Simulation summary

formula & space group & functional & computed minimum direct band gap [eV] \\
\hline
CaGa₂O₄ & Cmcm & HSE06 & 4.36 \\
TlSbO₂ & I4̄ & HSE06 & 1.98 \\
Li₂SiS₃ & Cmc2₁ & HSE06 & 4.35 \\
CsBa₃(N₃)Te₃ & P2/m & HSE06 & 2.51 \\
Bi₉Zn₂Br₉ & P321 & HSE06 & 0.88 \\
CsLuS₂ & R3̄m & HSE06 & 3.75 \\
Tl₃SbS₄ & I4̄3m & HSE06 & 2.01 \\
AuOF & P2₁/c & HSE06 & 2.44 \\